formula & symmetry & theory & result \\
\hline
MgZnAs4 & F222 & r2SCAN & acceptor ionisation energy in the hydrogen-like model 21.0 meV; a$_{B}$* of a hydrogen-like acceptor 22.5 Å; hydrogenic donor ionization energy E$_{D}$ 10.3 meV; effective Bohr radius of a hydrogenic donor 46.8 Å; static dielectric constant for point-charge screening 14.9 \\
Hg$_{3}$CrO$_{5}$ & P3 & r2SCAN & acceptor ionisation energy in the hydrogen-like model 165.8 meV; a$_{B}$* of a hydrogen-like acceptor 3.3 Å; hydrogenic donor ionization energy E$_{D}$ 99.3 meV; effective Bohr radius of a hydrogenic donor 5.2 Å; static dielectric constant for point-charge screening 15.1 \\
LiMgInS$_{3}$ & Imm2 & r²SCAN+rVV10 & acceptor ionisation energy in the hydrogen-like model 40.6 meV; a$_{B}$* of a hydrogen-like acceptor 8.4 Å; hydrogenic donor ionization energy E$_{D}$ 22.9 meV; effective Bohr radius of a hydrogenic donor 15.4 Å; static dielectric constant for point-charge screening 20.2 \\
K$_{2}$Ge$_{2}$O$_{3}$ & I2$_{1}$3 & r2SCAN & acceptor ionisation energy in the hydrogen-like model 80.8 meV; a$_{B}$* of a hydrogen-like acceptor 10.7 Å; static dielectric constant for point-charge screening 8.4 \\
CsRbSn2I6 & Pmc21 & r²SCAN+rVV10 & acceptor ionisation energy in the hydrogen-like model 0.3 meV; a$_{B}$* of a hydrogen-like acceptor 258.0 Å; hydrogenic donor ionization energy E$_{D}$ 0.9 meV; effective Bohr radius of a hydrogenic donor 90.6 Å; static dielectric constant for point-charge screening 90.3 \\
Tl$_{2}$PbZrS$_{4}$ & C2/c & r²SCAN+rVV10 & acceptor ionisation energy in the hydrogen-like model 5.3 meV; a$_{B}$* of a hydrogen-like acceptor 38.3 Å; hydrogenic donor ionization energy E$_{D}$ 4.5 meV; effective Bohr radius of a hydrogenic donor 46.0 Å; static dielectric constant for point-charge screening 35.0 \\
ZnO & Immm & r2SCAN & acceptor ionisation energy in the hydrogen-like model 153.0 meV; a$_{B}$* of a hydrogen-like acceptor 2.8 Å; hydrogenic donor ionization energy E$_{D}$ 9.2 meV; effective Bohr radius of a hydrogenic donor 41.0 Å; static dielectric constant for point-charge screening 19.5 \\
SnS2 & R-3m & r²SCAN+rVV10 & acceptor ionisation energy in the hydrogen-like model 144.3 meV; a$_{B}$* of a hydrogen-like acceptor 4.3 Å; hydrogenic donor ionization energy E$_{D}$ 55.0 meV; effective Bohr radius of a hydrogenic donor 11.7 Å; static dielectric constant for point-charge screening 11.4 \\
As2Se2S & C2/m & r²SCAN+rVV10 & acceptor ionisation energy in the hydrogen-like model 5.1 meV; a$_{B}$* of a hydrogen-like acceptor 32.3 Å; hydrogenic donor ionization energy E$_{D}$ 2.4 meV; effective Bohr radius of a hydrogenic donor 69.3 Å; static dielectric constant for point-charge screening 48.7 \\
MgCdAs$_{4}$ & P222$_{1}$ & r2SCAN & acceptor ionisation energy in the hydrogen-like model 19.9 meV; a$_{B}$* of a hydrogen-like acceptor 25.0 Å; hydrogenic donor ionization energy E$_{D}$ 13.9 meV; effective Bohr radius of a hydrogenic donor 35.9 Å; static dielectric constant for point-charge screening 14.4 \\
TaSbO4 & Pna21 & r2SCAN & acceptor ionisation energy in the hydrogen-like model 17.0 meV; a$_{B}$* of a hydrogen-like acceptor 6.4 Å; static dielectric constant for point-charge screening 65.9 \\
TiGe$_{3}$O$_{6}$ & R3 & r2SCAN & acceptor ionisation energy in the hydrogen-like model 53.9 meV; a$_{B}$* of a hydrogen-like acceptor 9.4 Å; static dielectric constant for point-charge screening 14.3 \\
BaPbZr2S6 & P21/m & r²SCAN+rVV10 & acceptor ionisation energy in the hydrogen-like model 5.3 meV; a$_{B}$* of a hydrogen-like acceptor 19.7 Å; hydrogenic donor ionization energy E$_{D}$ 1.9 meV; effective Bohr radius of a hydrogenic donor 53.3 Å; static dielectric constant for point-charge screening 67.6 \\